Simulation summary

crystal & space group & method & mean distance from the Sn site to its 5 nearest neighbours [Å] \\
\hline
Ba$_3$Al$_2$SnO$_8$ & Cm, No. 8 & DFT-PBEsol & 2.155 \\